Within DFT-PBEsol, ZnCuRu₂ (space group P4mm) is found to have a phonon-limited resistivity at 300 K of 10 μΩ cm.

InP₃Sb₄ (space group Cm) (in the InB₃Sb₄ lattice) was studied in OFR2, where its density of states within about 0.2 eV of the Fermi level equals 0.445 states/eV per atom.

Within HISS, cupric oxide (CuO) (space group F4̄3m) (-2.4% [110] uniaxial strain) (remark: doubtful: the cells may differ in a second way, such as a distortion that only some of them made, so their differences needn't come from the stated change) is found to have a lowest optical phonon at the zone centre (negative if imaginary) of -42.66 cm⁻¹.

IrBaH₆ (space group R3̄m) was studied in DFT-PBEsol, where its lowest optical phonon at the zone centre (negative if imaginary) equals -1342 cm⁻¹.